Compound & Symmetry & System & Theory & QTAIM charge of the V atom with the defect in the +2 charge state [e] & QTAIM charge of the V atom with the defect in the +1 charge state [e] & QTAIM charge of the V atom with the defect in the 0 charge state [e] \\
\hline
YAl$_{3}$N$_{4}$ & Cm, no. 8 & vanadium at the yttrium position, ordered phase of the alloy & r2SCAN meta-GGA & 1.99 & 1.84 & 1.64 \\